{"formula": "bare Si(100) slab with p(2×2) dimer buckling", "case": "surface Si atom (bonded to 2 Si, and to F and N of the adsorbate; 0.4 Å below the adsorbate-free surface's top heavy atom) beside reacted NF3 (split into N (on Si) and 3 × F (on Si)), θ = 0.85 nm⁻²", "xc": "PBEsol ΔSCF on r²SCAN+rVV10 geometries", "remark": "other products may be lower", "Si 2p3/2 XPS peak position on a binding-energy scale zeroed at the adsorbate-free surface's vacuum level and calibrated with one measured line [eV]": 105.79, "Si 2p3/2 binding energy shift relative to the substrate peak [eV]": 1.45}